ordered Zr<sub>0.75</sub>Ti<sub>0.25</sub>O<sub>2</sub> [I-42m] / hybrid DFT (HSE06) / volume: 11 Å³ per atom
Al<sub>2</sub>N<sub>2</sub>Ti<sub>3</sub>V [P3m1] / DFT (PBEsol) / volume: 12 Å³ per atom
GeO<sub>6</sub>Ti<sub>2</sub> [Pnnm] / DFT (r2SCAN) / volume: 10 Å³ per atom
Be<sub>3</sub>Te<sub>8</sub>Zn<sub>5</sub> [P-4] / hybrid DFT (HSE06) / volume: 26 Å³ per atom